Within PET-MAD-S 1.6 (machine-learned potential), rhombohedral beryllium cadmium zinc selenide (Be$_2$CdZnSe$_4$) in R3m is found to have an elastic constant C$_{44}$ of 28.40 GPa, a Poisson's ratio (Voigt–Reuss–Hill average) of 0.277, a longitudinal sound velocity v$_l$ (polycrystalline) of 4.556 km/s, a transverse elastic wave velocity in the polycrystal of 2.530 km/s and a Debye temperature Θ$_D$ from the average sound velocity of 302.8 K.